YPd2Ga in Pnma, (001) surface, 8.3 Å film by HSE -> calculated bandgap 0.00 eV
Ti2W in I4/mmm, (110) surface, 9.0 Å film by v2-sregTM -> calculated bandgap 0.00 eV